Relaxed structures from a DFT study of the aqueous cleavage of the Sc-N bond of Sc(OH)F(H2O)-NHSc(OH)2(H2O) (a cluster model of ScN) by HF with H3O⁺; 3 further explicit waters, its parts already together

They can include metastable forms and fragments. Learned potentials proposed many of the starting structures.

The reactants' complex (2 F, 18 H, 1 N, 9 O and 2 Sc atoms, charge +1, singlet), relaxed in B3LYP-D4 in a continuum of water:
32
pbc="F F F"
O -1.262 0.573 1.78
Sc 0.493 1.49 1.366
O 1.35 3 2.26
O 1.434 0.08 2.796
N 1.532 0.472 -0.247
Sc 0.446 -0.985 -1.46
O -0.864 -2.308 -2.725
O 0.098 0.602 -2.908
F 1.918 -1.754 -2.415
F -1.843 1.872 -1.95
O -0.478 2.81 -0.049
O 0.482 -2.45 0.117
O -0.46 -1.828 2.49
O -1.547 -0.406 -0.683
H -2.051 1.013 2.126
H 1.201 3.942 2.101
H 2.382 -0.118 2.759
H 0.955 -0.781 2.86
H 2.353 -0.005 0.14
H -0.52 -3.137 -3.094
H -0.689 1.191 -2.655
H -0.006 0.361 -3.842
H -1.545 -0.124 0.278
H -1.774 -2.494 -2.441
H -0.011 3.599 -0.362
H 1.908 1.173 -0.894
H 0.098 -2.284 1.03
H 1.275 -2.996 0.237
H -1.002 -2.402 3.052
H -0.976 -0.987 2.317
H -1.044 2.471 -0.822
H -1.856 0.407 -1.163

The products' complex (2 F, 18 H, 1 N, 9 O and 2 Sc atoms, charge +1, singlet), relaxed in B3LYP-D4 in a continuum of water:
32
pbc="F F F"
O 2.583 -0.575 0.334
Sc 0.923 -1.65 0.287
O -0.064 -1.437 -1.443
O -0.35 -0.505 1.37
N 0.831 -3.195 1.979
Sc -1.854 2.171 -0.925
O -2.781 3.283 0.767
O -2.48 0.279 0.073
F -3.579 2.216 -1.798
F -1.043 3.724 -1.731
O 1.875 -3.443 -0.679
O -0.177 2.012 0.492
O 2.278 1.924 -0.573
O -0.852 0.831 -2.271
H 3.394 -0.949 -0.04
H 0.093 -2.019 -2.2
H -0.445 -0.577 2.33
H -0.527 -0.098 -1.946
H 0.708 -2.755 2.895
H -2.204 3.713 1.419
H -1.754 -0.126 0.645
H -3.291 0.29 0.602
H 2.463 1 -0.236
H -3.504 3.907 0.591
H 2.089 -3.382 -1.624
H 1.66 -3.792 2.049
H 0.732 2.097 0.089
H -0.165 1.118 0.936
H 0.033 -3.826 1.854
H 2.94 2.489 -0.15
H 2.614 -3.92 -0.269
H -0.146 1.195 -2.828

An intermediate (2 F, 18 H, 1 N, 9 O and 2 Sc atoms, charge +1, singlet), relaxed in B3LYP-D4 in a continuum of water:
32
pbc="F F F"
O 0.618 1.836 -0.737
Sc 0.108 1.224 1.114
O -1.791 1.829 0.975
O 1.097 3.08 1.911
N -0.355 -0.899 0.842
Sc 0.346 -1.981 -0.92
O 0.729 -0.237 -2.204
O 2.159 0.315 1.394
F -0.092 -3.782 -0.367
F 2.18 -1.786 -0.201
O -0.151 1.014 3.362
O 1.009 -2.984 -2.843
O -2.79 0.651 -1.217
O -1.694 -1.701 -1.745
H 0.133 2.559 -1.158
H -2.432 1.751 1.695
H 1.823 3.482 1.407
H 1.342 3.156 2.847
H 0.036 -1.396 1.649
H 0.681 0.647 -1.676
H 2.931 0.889 1.279
H 2.307 -0.478 0.817
H -2.12 -0.81 -1.559
H 0.17 -0.126 -2.988
H -0.928 0.528 3.68
H -1.369 -1.012 0.926
H 1.614 -2.532 -3.452
H 1.274 -3.918 -2.842
H -2.652 1.282 -1.939
H -2.428 1.104 -0.399
H 0.601 0.665 3.868
H -2.357 -2.372 -1.521

The products' complex (2 F, 18 H, 1 N, 9 O and 2 Sc atoms, charge +1, singlet), relaxed in B3LYP-D4 in a continuum of water:
32
pbc="F F F"
O 3.094 -1.163 1.306
Sc 1.365 -1.225 0.421
O -0.393 -1.616 -0.925
O 0.321 0.116 1.537
N 0.543 -2.972 1.658
Sc -1.699 2.14 -0.969
O -2.72 3.58 0.478
O -2.092 0.619 0.639
F -3.466 1.805 -1.693
F -1.147 3.678 -2.012
O 2.217 -2.807 -0.951
O 0.048 2.477 0.4
O 1.752 0.254 -1.164
O -0.649 0.73 -2.034
H 3.928 -1.625 1.151
H -0.64 -0.766 -1.412
H 0.438 0.156 2.497
H -1.209 -1.952 -0.525
H 0.656 -2.802 2.661
H -3.491 3.249 0.967
H -1.236 0.3 1.064
H -2.568 -0.175 0.351
H 2.254 1.042 -0.907
H -2.155 4.006 1.143
H 3.173 -2.826 -1.117
H 1.024 -3.853 1.457
H 0.303 1.633 0.884
H 0.854 2.809 -0.023
H -0.454 -3.144 1.505
H 0.886 0.575 -1.581
H 1.79 -2.973 -1.807
H -0.732 0.731 -2.999

The reactants' complex (2 F, 18 H, 1 N, 9 O and 2 Sc atoms, charge +1, singlet), relaxed in B3LYP-D4 in a continuum of water:
32
pbc="F F F"
O -1.57 0.589 1.279
Sc 0.42 0.898 1.305
O 0.088 2.304 3.031
O 0.815 -0.844 2.254
N 1.129 -0.026 -0.555
Sc -0.078 -1.573 -1.483
O -2.024 -1.048 -0.614
O -0.683 -0.144 -2.975
F 1.24 -2.385 -2.628
F -0.975 2.141 -2.141
O 0.175 2.691 0.009
O 0.334 -2.57 0.403
O 2.499 1.671 1.754
O -1.319 -3.343 -2.075
H -2.175 1.342 1.228
H -0.731 2.218 3.545
H 1.675 -1.027 2.659
H -0.251 -3.281 0.708
H 2.031 -0.453 -0.316
H -1.923 -0.369 0.155
H -0.147 -0.096 -3.781
H -0.818 0.836 -2.641
H -2.116 -3.607 -1.589
H -2.701 -0.697 -1.212
H -0.304 2.498 -0.875
H 1.347 0.682 -1.262
H 2.697 2.603 1.564
H 0.525 -1.957 1.205
H 0.793 2.485 3.673
H 3.248 1.167 1.396
H -0.272 3.453 0.406
H -0.928 -4.157 -2.43
